1. Cd3SeTe2 (I-4m2), under biaxial strain of +1.6% in the (001) plane: bond-order (force field) average volume per atom 32 Å3/atom